First-principles data

We ran PET-OMat-S+D3(BJ) (machine-learned potential) on a two-dimensional crystal of alpha-HfNCl (1L nanosheet) and found that its energy of cleavage is 0.25 J/m^2.